{"formula": "adsorbate-free Nb(110) surface", "case": "ordered monolayer of the carboxylic acid C5H10O2 (R-COOH → RCOO* + ½ H2, R = butyl), 4.34 molecules per nm², 1 per cell", "xc": "BEEF-vdW on rev-vdW-DF2 geometries", "remark": "not checked against measurements", "substrate work function before coating [eV]": 4.68}